First-principles data

formula, space group, theory, remark, result
Sn₄CsS₈, R3̄m, r2SCAN+rVV10, -, elongation of the equilibrium morphology 1; flatness of the Wulff polyhedron 1.911; energy of formation for a particle 5 nanometres in size -0.579 eV per atom
Cs₂AsP₂, Fmmm, r2SCAN+rVV10, -, elongation of the equilibrium morphology 1.228; flatness of the Wulff polyhedron 1.06; average surface energy of the equilibrium crystal shape 0.22 J m⁻²; energy of formation for a particle 5 nanometres in size -0.528 eV per atom; sphericity Ψ of the equilibrium particle shape 0.86
Li3Nb6O11, P-3m1, DFT-r2SCAN, -, elongation of the equilibrium morphology 1; flatness of the Wulff polyhedron 2.36; largest {hkl} Wulff area fraction 56 %; average surface energy of the equilibrium crystal shape 0.646 J m⁻²; energy of formation for a particle 5 nanometres in size -2.435 eV per atom
Zr₃GeO, Cmcm, DFT-r2SCAN, -, elongation of the equilibrium morphology 1.24; flatness of the Wulff polyhedron 1.03; largest {hkl} Wulff area fraction 41 %; average surface energy of the equilibrium crystal shape 1.661 J m⁻²; energy of formation for a particle 5 nanometres in size -1.394 eV per atom; sphericity Ψ of the equilibrium particle shape 0.93
MnEuSrO₄, I4mm, DFT-r2SCAN, -, elongation of the equilibrium morphology 1; flatness of the Wulff polyhedron 1.13; largest {hkl} Wulff area fraction 39 %; average surface energy of the equilibrium crystal shape 0.989 J m⁻²; energy of formation for a particle 5 nanometres in size -2.748 eV per atom; sphericity Ψ of the equilibrium particle shape 0.86
Sn₁₃Fe₂, P1̄, DFT-r2SCAN, -, elongation of the equilibrium morphology 1.08; flatness of the Wulff polyhedron 1.142; largest {hkl} Wulff area fraction 19 %; average surface energy of the equilibrium crystal shape 0.48 J m⁻²; energy of formation for a particle 5 nanometres in size 0.305 eV per atom; sphericity Ψ of the equilibrium particle shape 0.94
Ir₅Co₄, Immm, DFT-r2SCAN, -, elongation of the equilibrium morphology 1.09; flatness of the Wulff polyhedron 1; average surface energy of the equilibrium crystal shape 2.261 J m⁻²; energy of formation for a particle 5 nanometres in size 0.311 eV per atom; sphericity Ψ of the equilibrium particle shape 0.91
RuInO₄, P2₁/c, r2SCAN+rVV10, -, elongation of the equilibrium morphology 1.328; flatness of the Wulff polyhedron 1.03; average surface energy of the equilibrium crystal shape 1.38 J m⁻²; energy of formation for a particle 5 nanometres in size -1.280 eV per atom
MoMg₃O₆, R3, DFT-r2SCAN, with most of the surface rearranged, elongation of the equilibrium morphology 1
AuSe₂, P2₁/m, r2SCAN+rVV10, -, elongation of the equilibrium morphology 1.17; flatness of the Wulff polyhedron 1.64; largest {hkl} Wulff area fraction 27 %; average surface energy of the equilibrium crystal shape 0.471 J m⁻²; energy of formation for a particle 5 nanometres in size 0.045 eV per atom; sphericity Ψ of the equilibrium particle shape 0.89
Mg6CdIn, P-6m2, DFT-r2SCAN, -, elongation of the equilibrium morphology 1; flatness of the Wulff polyhedron 1.16; largest {hkl} Wulff area fraction 43 %; average surface energy of the equilibrium crystal shape 0.63 J m⁻²; energy of formation for a particle 5 nanometres in size 0.019 eV per atom; sphericity Ψ of the equilibrium particle shape 0.92
Ca3Te2Se, P-3m1, r2SCAN+rVV10, -, elongation of the equilibrium morphology 1; flatness of the Wulff polyhedron 1; largest {hkl} Wulff area fraction 100 %; average surface energy of the equilibrium crystal shape 0.47 J m⁻²; energy of formation for a particle 5 nanometres in size -1.914 eV per atom; sphericity Ψ of the equilibrium particle shape 0.81
Ti₉ScN₉, P1̄, DFT-r2SCAN, -, elongation of the equilibrium morphology 1.01; flatness of the Wulff polyhedron 1.008; largest {hkl} Wulff area fraction 34 %; average surface energy of the equilibrium crystal shape 1.56 J m⁻²; energy of formation for a particle 5 nanometres in size -1.752 eV per atom; sphericity Ψ of the equilibrium particle shape 0.81
Zr₆ScN₈, Fm3̄m, DFT-r2SCAN, -, elongation of the equilibrium morphology 1; flatness of the Wulff polyhedron 1; average surface energy of the equilibrium crystal shape 1.49 J m⁻²; energy of formation for a particle 5 nanometres in size -1.728 eV per atom
ordered Hf₀.₅Ti₁.₅N, Amm2, DFT-r2SCAN, -, elongation of the equilibrium morphology 1.03; flatness of the Wulff polyhedron 1.049; largest {hkl} Wulff area fraction 24 %; average surface energy of the equilibrium crystal shape 2.38 J m⁻²; energy of formation for a particle 5 nanometres in size -1.159 eV per atom; sphericity Ψ of the equilibrium particle shape 0.94
Y₇LaO₁₂, C2/c, DFT-r2SCAN, -, elongation of the equilibrium morphology 1.001; flatness of the Wulff polyhedron 1; largest {hkl} Wulff area fraction 50 %; average surface energy of the equilibrium crystal shape 1.00 J m⁻²; energy of formation for a particle 5 nanometres in size -3.699 eV per atom; sphericity Ψ of the equilibrium particle shape 0.85
ordered Hf₀.₅Zr₀.₅, P6̄m2, r2SCAN+rVV10, -, elongation of the equilibrium morphology 1.05; flatness of the Wulff polyhedron 1; largest {hkl} Wulff area fraction 38 %; average surface energy of the equilibrium crystal shape 2.129 J m⁻²; energy of formation for a particle 5 nanometres in size 0.380 eV per atom; sphericity Ψ of the equilibrium particle shape 0.98
Sc2ZnN, Cmcm, r2SCAN+rVV10, -, elongation of the equilibrium morphology 1.09; flatness of the Wulff polyhedron 1.002; largest {hkl} Wulff area fraction 50 %; average surface energy of the equilibrium crystal shape 1.66 J m⁻²; energy of formation for a particle 5 nanometres in size -1.068 eV per atom; sphericity Ψ of the equilibrium particle shape 0.90
RuTiO₄, Cmmm, DFT-r2SCAN, -, elongation of the equilibrium morphology 1.39; flatness of the Wulff polyhedron 1.27; largest {hkl} Wulff area fraction 34 %; average surface energy of the equilibrium crystal shape 1.214 J m⁻²; energy of formation for a particle 5 nanometres in size -2.088 eV per atom
CoHf₂P, P2₁/m, DFT-r2SCAN, -, elongation of the equilibrium morphology 1.01; flatness of the Wulff polyhedron 1.04; largest {hkl} Wulff area fraction 36 %; average surface energy of the equilibrium crystal shape 1.824 J m⁻²; energy of formation for a particle 5 nanometres in size -0.680 eV per atom; sphericity Ψ of the equilibrium particle shape 0.90
Ga₄Mg₂Ge, I4/mmm, r2SCAN+rVV10, -, elongation of the equilibrium morphology 1.1; flatness of the Wulff polyhedron 1; largest {hkl} Wulff area fraction 42 %; average surface energy of the equilibrium crystal shape 0.83 J m⁻²; energy of formation for a particle 5 nanometres in size 0.023 eV per atom; sphericity Ψ of the equilibrium particle shape 0.95
InCa₂, P6₃/mmc, DFT-r2SCAN, -, elongation of the equilibrium morphology 1; flatness of the Wulff polyhedron 1.14; largest {hkl} Wulff area fraction 22 %; average surface energy of the equilibrium crystal shape 0.665 J m⁻²; energy of formation for a particle 5 nanometres in size -0.280 eV per atom; sphericity Ψ of the equilibrium particle shape 0.98
Nd₄As₃S, I4/mmm, r2SCAN+rVV10, -, elongation of the equilibrium morphology 1.03; flatness of the Wulff polyhedron 1; average surface energy of the equilibrium crystal shape 0.84 J m⁻²; energy of formation for a particle 5 nanometres in size -1.766 eV per atom; sphericity Ψ of the equilibrium particle shape 0.81; area fraction of {001} facets in the Wulff shape 32.6 %
CaAlB4, Cmmm, DFT-r2SCAN, -, elongation of the equilibrium morphology 1.01; flatness of the Wulff polyhedron 1.39; largest {hkl} Wulff area fraction 39 %; average surface energy of the equilibrium crystal shape 1.842 J m⁻²; energy of formation for a particle 5 nanometres in size -0.195 eV per atom; sphericity Ψ of the equilibrium particle shape 0.92
Ga₂TcHf₂, P4/mbm, DFT-r2SCAN, -, elongation of the equilibrium morphology 1.03; flatness of the Wulff polyhedron 1; largest {hkl} Wulff area fraction 47 %; average surface energy of the equilibrium crystal shape 2.08 J m⁻²; energy of formation for a particle 5 nanometres in size -0.298 eV per atom; sphericity Ψ of the equilibrium particle shape 0.96
Sc₄SbS₃, P6₃/mmc, DFT-r2SCAN, -, elongation of the equilibrium morphology 1.15; flatness of the Wulff polyhedron 1; largest {hkl} Wulff area fraction 39 %; average surface energy of the equilibrium crystal shape 0.91 J m⁻²; energy of formation for a particle 5 nanometres in size -1.700 eV per atom; sphericity Ψ of the equilibrium particle shape 0.94
ordered Mg₀.₅Cd₀.₅SnP₂, I4̄, r2SCAN+rVV10, -, elongation of the equilibrium morphology 1.03; flatness of the Wulff polyhedron 1; largest {hkl} Wulff area fraction 27 %; average surface energy of the equilibrium crystal shape 0.91 J m⁻²; energy of formation for a particle 5 nanometres in size -0.110 eV per atom; sphericity Ψ of the equilibrium particle shape 0.97
Sc9Te2, Cmc21, r2SCAN+rVV10, -, elongation of the equilibrium morphology 1.03; flatness of the Wulff polyhedron 1.16; largest {hkl} Wulff area fraction 23 %; average surface energy of the equilibrium crystal shape 1.265 J m⁻²; energy of formation for a particle 5 nanometres in size -0.283 eV per atom; sphericity Ψ of the equilibrium particle shape 0.95
Al₃Zr₄, P6/mmm, DFT-r2SCAN, -, elongation of the equilibrium morphology 1; flatness of the Wulff polyhedron 1; largest {hkl} Wulff area fraction 24.8 %; average surface energy of the equilibrium crystal shape 1.95 J m⁻²; energy of formation for a particle 5 nanometres in size -0.219 eV per atom; sphericity Ψ of the equilibrium particle shape 0.98
Sc₄O₅, I4/m, DFT-r2SCAN, -, elongation of the equilibrium morphology 1; flatness of the Wulff polyhedron 1.028; largest {hkl} Wulff area fraction 39 %; average surface energy of the equilibrium crystal shape 1.21 J m⁻²; energy of formation for a particle 5 nanometres in size -3.367 eV per atom; sphericity Ψ of the equilibrium particle shape 0.91
Y4ZrN5, Immm, DFT-r2SCAN, -, elongation of the equilibrium morphology 1.01; flatness of the Wulff polyhedron 1.02; average surface energy of the equilibrium crystal shape 1.197 J m⁻²; energy of formation for a particle 5 nanometres in size -1.805 eV per atom; sphericity Ψ of the equilibrium particle shape 0.81
InZnCu₆, Pmm2, DFT-r2SCAN, -, elongation of the equilibrium morphology 1.06; flatness of the Wulff polyhedron 1.04; largest {hkl} Wulff area fraction 27 %; average surface energy of the equilibrium crystal shape 1.29 J m⁻²; energy of formation for a particle 5 nanometres in size 0.106 eV per atom; sphericity Ψ of the equilibrium particle shape 0.94